Simulation summary

CuSbTe2 (Pnma), temperature: 600, carriers: holes, doping: 19 / phonons at Γ and the response to a field (r2SCAN+rVV10) / DC dielectric constant specified in the AMSET settings 37.6 / effective polar-optical-phonon (POP) energy 12 meV
Ta4CN3 (P-6m2), (40-41) surface / r2SCAN / specific surface energy 2.95 J/m^2
YPdGeSi (Cmcm, no. 63) / r2SCAN+rVV10 / net spin moment 0.00 μ_B/atom
Cs6O (Fd-3m) / r2SCAN / cell volume per atom 102.8 Å³/atom
LaCuO3 (R-3c), gap: HSE06, wavelength: 400, period: 110, width: 33, height: 164 / Meep, on r2SCAN+U with the gap of HSE06 / WGP ER (λ = 400 nm) 27.8 dB / 400 nm transmittance as a wire-grid polarizer 66 %
Ta2NbB2 (Cmmm, no. 65) / r2SCAN, from the Fermi surface / average Drude plasma frequency 4.61 eV
perovskite-type copper(II) tantalate (Pmmm, no. 47), temperature: 300 / r2SCAN+U / r2SCAN+U BTE 4ph share of heat-carrying phonon scattering at T = 300 K 8.4 % / MFP above which phonons contribute half of κ_L at 300 K from the Boltzmann transport equation with r²SCAN+U 26.7 nm
SbTe (Fm-3m) / r2SCAN+rVV10 / G 11 GPa / Young's modulus E 32 GPa
Ta2NiSe6 (P-3m1, no. 164) / r2SCAN+rVV10 / calculated energy band gap 0.00 eV
Sc2Rh4O9 (P-3c1, no. 165) / r2SCAN / G 83 GPa / Young's modulus E 222 GPa
LuS2 (P21/c, no. 14) / vdW-DF3-opt2 / ρ 7.06 g cm⁻³ / energy above the convex hull of competing phases -1 meV per atom
PtTe3 (C2/m, no. 12) / r2SCAN+rVV10 / heat of formation -0.20 eV/atom